Computed values

When Na2S (P63/mmc, #194) is calculated with r2SCAN meta-GGA, the density is 2.15 g/cm³, the energy above competing phases is 97 meV/atom and the cohesive energy is 2.88 eV/atom. When Na2S (C1, Fm-3m) is measured, the density is 1.856 g/cm³. When Na2S (antifluorite, Fm-3m) is measured, the cohesive energy is 207.4 kcal/mol, or 2.998 eV per atom.
When lakargiite (CaZrO3) is calculated with r2SCAN meta-GGA, the density is 4.62 g/cm³, the energy above competing phases is -20 meV/atom and the cohesive energy is 6.85 eV/atom. Experimentally, it has a density of 4.621 g/cm³ (perovskite type, X-ray cell volume).
When Mn3Cu (Cmcm, #63) is calculated with r2SCAN meta-GGA, the density is 6.86 g/cm³, the energy above competing phases is 90 meV/atom, the cohesive energy is 3.39 eV/atom and the states at Fermi level is 0.52 per eV per atom.
We ran r2SCAN meta-GGA on UCuP2 (I4/mmm, #139) and found that its density is 8.86 g/cm³, its energy above competing phases is 21 meV/atom, its cohesive energy is 4.83 eV/atom and its states at Fermi level is 0.65 per eV per atom. In the lab, UCuP2 (tetragonal) shows a density of 9.01 g/cm³.
We ran r2SCAN meta-GGA on NiRh4Si2 (R-3m, #166) and found that its density is 9.36 g/cm³, its energy above competing phases is 13 meV/atom, its cohesive energy is 5.72 eV/atom and its states at Fermi level is 0.50 per eV per atom.
We ran r2SCAN meta-GGA on PdSn4 (Ccce, #68) and found that its density is 8.00 g/cm³, its energy above competing phases is 55 meV/atom, its cohesive energy is 3.58 eV/atom and its states at Fermi level is 0.32 per eV per atom.
When kalsilite (KAlSiO4) (P63, #173) is calculated with r2SCAN meta-GGA, the density is 2.61 g/cm³, the energy above competing phases is -52 meV/atom and the cohesive energy is 5.95 eV/atom. In the lab, it shows a density of 2.6 g/cm³ (kalsilite).
We ran r2SCAN meta-GGA on RbCoF3 (P63/mmc) and found that its density is 4.61 g/cm³, its energy above competing phases is 12 meV/atom and its cohesive energy is 4.22 eV/atom. Measurements on RbCoF3 (perovskite, Pm-3m) find a density of 4.76 g/cm³.
We ran r2SCAN meta-GGA on YNiAl (P-62m, #189) and found that its density is 5.35 g/cm³, its energy above competing phases is 8 meV/atom, its cohesive energy is 4.71 eV/atom and its states at Fermi level is 0.78 per eV per atom.
When LaPS (Pnma, #62) is calculated with r2SCAN meta-GGA, the density is 4.78 g/cm³, the energy above competing phases is -66 meV/atom and the cohesive energy is 5.33 eV/atom.
When Mg2ZnTe3 (Cmc21, #36) is calculated with r²SCAN+rVV10, the density is 4.35 g/cm³, the energy above competing phases is 14 meV/atom and the cohesive energy is 2.99 eV/atom.
We ran r²SCAN+rVV10 on Tl2BaTe2 (R-3m, #166) and found that its density is 6.97 g/cm³, its energy above competing phases is 19 meV/atom and its cohesive energy is 3.42 eV/atom.
When Sr3Ir4Pb13 (Pm-3n) is calculated with r2SCAN meta-GGA, the density is 11.65 g/cm³, the energy above competing phases is 8 meV/atom, the cohesive energy is 3.79 eV/atom and the states at Fermi level is 0.44 per eV per atom.
We ran r2SCAN meta-GGA on InSbS4 (I-4, #82) and found that its density is 3.49 g/cm³, its energy above competing phases is 113 meV/atom and its cohesive energy is 3.13 eV/atom.
When Ti2PbC (P63/mmc) is calculated with DFT (PBEsol), the density is 8.59 g/cm³, the energy above competing phases is -42 meV/atom and the states at Fermi level is 0.52 per eV per atom. Measurements on it find a density of 8.55 g/cm³ (theoretical density from lattice parameters).
We ran r2SCAN meta-GGA on Fe5B2 (Cmmm, #65) and found that its density is 7.34 g/cm³, its energy above competing phases is 21 meV/atom, its cohesive energy is 5.29 eV/atom and its states at Fermi level is 0.35 per eV per atom.
We ran r2SCAN meta-GGA on Sc4Zr3O12 (P-1, #2) and found that its density is 4.81 g/cm³, its energy above competing phases is 20 meV/atom and its cohesive energy is 7.32 eV/atom.
We ran r²SCAN+rVV10 on SiSeS (P21/c, #14) and found that its density is 3.08 g/cm³, its energy above competing phases is 6 meV/atom and its cohesive energy is 4.14 eV/atom. Measurements on SiSeS (phase not stated) find a density of 2.63 g/cm³ (orthorhombic, shock-synthesised).
When Nb2Cr2C3 (C2/m, #12) is calculated with r2SCAN meta-GGA, the density is 6.95 g/cm³, the energy above competing phases is -6 meV/atom, the cohesive energy is 6.47 eV/atom and the states at Fermi level is 0.30 per eV per atom.
When Rb2Sr3I8 (C2/m) is calculated with r2SCAN meta-GGA, the density is 3.50 g/cm³, the energy above competing phases is 15 meV/atom and the cohesive energy is 3.19 eV/atom.
We ran r2SCAN meta-GGA on LiBaSb (P63/mmc, #194) and found that its density is 4.58 g/cm³, its energy above competing phases is -66 meV/atom and its cohesive energy is 3.20 eV/atom.
When O3-NaScO2 is calculated with r²SCAN+rVV10, the density is 3.60 g/cm³, the energy above competing phases is -199 meV/atom and the cohesive energy is 5.92 eV/atom.
When Fe3Ni8 (C2/m, #12) is calculated with r2SCAN meta-GGA, the density is 8.85 g/cm³, the energy above competing phases is 33 meV/atom, the cohesive energy is 4.75 eV/atom and the states at Fermi level is 0.81 per eV per atom.
We ran r2SCAN meta-GGA on SrPd2Bi2 (P21/m, #11) and found that its density is 9.33 g/cm³, its energy above competing phases is -21 meV/atom, its cohesive energy is 3.54 eV/atom and its states at Fermi level is 0.42 per eV per atom.
We ran r2SCAN meta-GGA on HfTa3Si2 (Fmm2, #42) and found that its density is 13.02 g/cm³, its energy above competing phases is 34 meV/atom, its cohesive energy is 7.24 eV/atom and its states at Fermi level is 0.54 per eV per atom.
We ran r²SCAN+U on Mn4OF6 (P42/nmc, #137) and found that its density is 4.39 g/cm³ and its energy above competing phases is 4 meV/atom.
We ran r2SCAN meta-GGA on YCu4In (F-43m) and found that its density is 8.22 g/cm³, its energy above competing phases is -28 meV/atom, its cohesive energy is 3.99 eV/atom and its states at Fermi level is 0.04 per eV per atom.
We ran r2SCAN meta-GGA on Li5Ti3S8 (R-3m, #166) and found that its density is 2.79 g/cm³, its energy above competing phases is 13 meV/atom, its cohesive energy is 4.41 eV/atom and its states at Fermi level is 0.18 per eV per atom.
We ran r2SCAN meta-GGA on Mn3Al (Immm, #71) (non-spin-polarized) and found that its density is 7.20 g/cm³, its cohesive energy is 3.14 eV/atom and its states at Fermi level is 0.978 per eV per atom.
We ran r2SCAN meta-GGA on Mg2NbN3 (C2/c) and found that its density is 4.15 g/cm³, its energy above competing phases is -164 meV/atom and its cohesive energy is 5.28 eV/atom.
We ran r2SCAN meta-GGA on FeGe3 (Cmce, #64) and found that its density is 7.01 g/cm³, its energy above competing phases is 208 meV/atom, its cohesive energy is 3.89 eV/atom and its states at Fermi level is 0.38 per eV per atom.
When Ge2TeS (P21/m) is calculated with r²SCAN+rVV10, the density is 5.10 g/cm³, the energy above competing phases is 75 meV/atom and the cohesive energy is 3.53 eV/atom.